formula  case  theory  remark  result
hydroxylated rutile SnO2(110), with 4.7 terminal OH and 4.7 bridging OH per nm²  Mo atom (in ClMoO2; bonded to 2 O and Cl, and to O of the surface) of the adsorbed product of the step O-H* + MoO2Cl2 → O-MoO2Cl* + HCl, surface concentration Γ = 0.78 nm⁻²  r²SCAN on r²SCAN+rVV10 geometries  the product may have lower forms  net Bader charge of the molybdenum atom in the ground state 2.58 e
0.5 ML O(3-fold hollow)/Mo(110)-(2×1)  surface Mo atom (bonded to O and 10 Mo, and to F and N of the adsorbate; 1.1 Å below the adsorbate-free surface's top heavy atom) beside reacted NF3 (split into N (on Mo) and 3 × F (on Mo)), surface concentration Γ = 0.89 nm⁻²  r²SCAN on r²SCAN+rVV10 geometries  other products may be lower  net Bader charge of the molybdenum atom in the ground state 0.80 e; Bader atomic charge q(Mo) in the core-hole final state, hole charge counted 0.35 e
2H-MoS2  phosphorus–oxygen complex (P_S–O_S), 2H, expt. lattice, -1 charge state  r²SCAN  -  Mo Bader charge averaged over 3 atoms located 1.8 Å from the center of the defect 1.30 e; S Bader charge averaged over 6 atoms located 3.4 Å from the center of the defect -0.65 e; S Bader charge averaged over 6 atoms located 3.6 Å from the center of the defect -0.65 e
Si(111), with one OH on each top Si atom  Mo atom (in ClMoO2; bonded to 2 O and Cl, and to O of the surface) of the adsorbed product of the step O-H* + MoO2Cl2 → O-MoO2Cl* + HCl, coverage 0.87 per nm²  r²SCAN on r²SCAN+rVV10 geometries  an idealized termination; the product may have lower forms  net Bader charge of the molybdenum atom in the ground state 2.56 e